Simulation summary

| formula | symmetry | system | theory | valence band maximum below the vacuum level [eV] | lab value |
|---|---|---|---|---|---|
| wurtzite SiGe(11-20) | - | 5.9 Å film, hydrogen-capped | DFT-PBEsol | 5.08 | - |
| CuBiSeO(1 0 0) | P4/nmm | 3.9 Å film | DFT-PBEsol | 3.87 | - |
| hexagonal CdS(10-10) | - | 3.6 Å film | DFT-r2SCAN | 5.96 | CdS (P63mc): ionisation energy = 7.21 eV |
| InAlAsBi(11-20) | R3m | 15.6 Å film | RPBE | 4.29 | - |
| norsethite MgBaC2O6(11-20) | R-3m | 7.5 Å film | DFT (LDA) | 6.70 | - |
| InGaAlAs3 | P3m1 | (11-20) surface, 8.3 Å film | revPBE+D3(BJ) | 5.00 | - |
| Ga2O3 | - | thin film exposing the (100) face, about 12 Å thick | DFT-PBE | 7.01 | - |
| w-AlN(10-10) | - | 13.5 Å film | HSE06@PBE | 6.56 | AlN (P63mc): ionisation energy = 9.5 eV (air-exposed epitaxial film, unchanged after sputter and anneal, synchrotron ARUPS) |
| AlGaP2(11-20) | P3m1 | 7.7 Å film | HSE06@PBE | 6.15 | - |
| SnSiO4(0 1 0) | Cmmm | 13.0 Å film | DFT (LDA) | 7.51 | - |
| WZ AlAs(10-10) | - | 14.0 Å film | DFT (LDA) | 5.51 | AlAs (F-43m): ionisation energy = 6 eV |
| 1T-PtTe2(10-10) | - | 3.5 Å film | DFT-PBE | 4.81 | - |